Calculated properties

When a (11-20)-oriented RbZnP surface (#194) (thickness t = 8.1 Å) is calculated with LDA, the electron affinity is 2.48 eV.
We ran PBEsol on a (100)-oriented PoGa2Se4 surface (#87) (thickness t = 11.3 Å) and found that its electron affinity is 4.61 eV.